| Formula | System | Functional | Remark | Core-level Hf 4f7/2 binding energy (from the vacuum level of the adsorbate-free surface, calibrated to one measured line) [eV] |
|---|---|---|---|---|
| bare monoclinic HfO2(-111) | Hf atom (in C9H17HfN2; bonded to 2 N and 5 C, and to 3 O of the surface) of the adsorbed product of the step HfCp(NMe2)3 → Hf(C5H5)(NMe2)2* + NMe2*, coverage 0.76 per nm² | r²SCAN ΔSCF on r²SCAN+rVV10 geometries | its lab check passed, but had no case like this; its calibration, in a metal, may not carry over; the product may have lower forms; less sure for a transition metal in a compound | 21.66 |
| silanol-terminated SiO₂ (α-cristobalite, (101) face) with 4.9 single ≡Si–OH sites per nm² | Hf atom (in Cl2H3HfN2; bonded to 2 N and 2 Cl, and to 2 O of the surface) of the adsorbed product of the step O-HfCl3* + N2H4 → O-HfCl2(NHNH2)* + HCl (earlier: HfCl4 binds at O-H and loses Cl as HCl), coverage 0.61 per nm² | r²SCAN ΔSCF on r²SCAN+rVV10 geometries | its lab check passed, but had no case like this; its calibration, in a metal, may not carry over; the product may have lower forms; less sure for a transition metal in a compound | 22.63 |